[revTPSS] Mg2Ag5 (space group Immm): density of states within about 0.4 eV of the Fermi level = 0.277 states/eV per atom
[DFT (PBEsol)] ordered Cd₀.₅Zn₀.₅S₀.₇₅Te₀.₂₅ (space group P3m1, trigonal), (112̄0) surface plane, 8.1-Å-thick slab: mean distance to the nearest neighbour = 2.379 Å, distance between the film's outermost nuclei = 7.509 Å, shortest distance between two atoms = 2.241 Å